| Formula | Symmetry | Method | Magnetic moment per atom [μB/atom] |
|---|---|---|---|
| Ga1 P1 Y2 | Cmcm | DFT-r2SCAN | 0.0 |